Computed values

With DFT (r2SCAN), we obtain for Nb$_{4}$O$_{11}$ [P1] a shear modulus of 51 GPa and a Young's modulus of 125 GPa.
Calculations on VNb$_{2}$S$_{4}$ [Pnnm] with DFT (r2SCAN) yield a shear modulus of 77 GPa and a Young's modulus of 184 GPa.